formula  space group  system  functional  ΔE$_{f}$ [eV]
ZnPd$_{3}$La$_{4}$  #25  neutral vacant Zn site, at the Zn-rich extreme  DFT-r2SCAN  0.95
HfMgK$_{2}$O$_{4}$  #10  neutral vacant O site, at the O-rich extreme  DFT-r2SCAN  7.05
AgAsO3  P-1  neutral O vacancy, O-rich  DFT-r2SCAN  1.31
NaCuO2  C2/m  neutral O vacancy, O-rich  DFT-r2SCAN  2.38
AlGaZnO$_{4}$  #74  neutral vacant O site, at the O-rich extreme  DFT-r2SCAN  5.52
GaCd$_{2}$CuS$_{4}$  #31  neutral vacant Cu site, at the Cu-rich extreme  DFT-r2SCAN  0.85
BiMg$_{3}$Sb  #156  neutral vacant Mg site, at the Mg-rich extreme  r²SCAN+rVV10  1.20
GaCu$_{2}$BS$_{4}$  #82  neutral vacant Cu site, at the Cu-rich extreme  DFT-r2SCAN  0.55